r2SCAN run on Ni2Al3 (P-3m1), Br bound to the Ni vacancy, Ni vacancy creation plus Br insertion beside 7 Al, chemical potentials set by Br2 gas and pure nickel (remark: not checked against measurements) finished: solution energy without ZPE correction = 4.01 eV, zero-point-corrected energy of solution ΔE_sol = 4.03 eV
RPBE on r2SCAN geometries run on nickel monosilicide (Pnma), Hf substituting for Si (Hf(Si)) (remark: not checked against measurements) finished: dissolution energy of Hf with elemental bulk Hf and Si as reference states = 0.72 eV
DD-PBE0 on r2SCAN geometries run on added W atom in a-GeS2, total charge +2, E_F halfway between the band edges, sample mean over cells with the metal at each cell's lowest-energy site (remark: not checked against measurements; a learned potential made the glass; the guest binds to a flaw of the glass in some cells) finished: incorporation energy relative to an isolated W atom = -7.04 eV
rev-vdW-DF2 on r2SCAN+rVV10 geometries run on amorphous TiSi2O6, one NO molecule, at one cell's lowest site, centred 2.93 Å from the nearest atom of the undisturbed glass, closest contact N to Ti 2.46 Å (remark: not checked against measurements; a learned potential made the glass; the search can miss sites where the gas takes an electron or reacts) finished: incorporation energy relative to the isolated gas species (negative if bound) = -0.50 eV
PBEsol on r2SCAN geometries run on molybdenum disilicide (I4/mmm), vanadium substituting for Si, chemical potentials bounded by the elemental phases or spontaneous vacancy formation, competing compounds not considered (remark: not checked against measurements; may not be converged with the cell's size) finished: solution energy of V under Mo-rich conditions, relative to bulk V = 1.21 eV, solution energy of V under Si-rich conditions, relative to bulk V = 2.11 eV
PBEsol on r2SCAN geometries run on TaN (P-62m), interstitial Be (remark: not checked against measurements; may not be converged with the cell's size) finished: dissolution energy of Be, referenced to bulk Be = 4.78 eV
r2SCAN on r2SCAN+rVV10 geometries run on amorphous SiOₓ with x = 1.75 (modelled as Si40O70), one HF molecule, at one cell's lowest site, centred 2.74 Å from the nearest atom of the undisturbed glass, closest contact H to O 1.77 Å (remark: not checked against measurements; the glass is a bond-switching model) finished: incorporation energy relative to the isolated gas species (negative if bound) = -0.35 eV
r2SCAN+rVV10 on r2SCAN geometries run on added Co atom in a-Zr2Al2O7, total charge +1, E_F halfway between the band edges, sample mean over cells with the metal at each cell's lowest-energy site (remark: not checked against measurements; a learned potential made the glass) finished: E_sol (ref. bulk Co) = 0.92 eV, incorporation energy relative to an isolated Co atom = -3.97 eV
r2SCAN run on an extra Ir atom in amorphous GeSe, charge -1, Fermi level at mid-gap, mean over cells' lowest sites (remark: not checked against measurements; a learned potential made the glass) finished: E_sol (ref. bulk Ir) = -0.61 eV, incorporation energy relative to an isolated Ir atom = -7.71 eV
optB86b-vdW on r2SCAN geometries run on titanium (P6_3/mmc), Be at a substitutional site (Be(Ti)) (remark: not checked against measurements) finished: dissolution energy of Be, referenced to bulk Be = 0.27 eV
PBEsol on rescaled r2SCAN geometries run on zirconium diboride (P6/mmm), O bound to the B vacancy, O coordination: 1 B, incl. E_f(V_B) vs. elemental B, O source: O2 gas (remark: not checked against measurements) finished: solution energy without ZPE correction = 1.47 eV, ΔE_sol (with r2SCAN ZPE correction) = 1.52 eV
PBEsol on r2SCAN geometries run on added Hf atom in a-W64B20N16, starting positions at the largest voids, after relaxation, mean over sites (remark: not checked against measurements; a learned potential made the glass) finished: E_sol (ref. bulk Hf) = -0.63 eV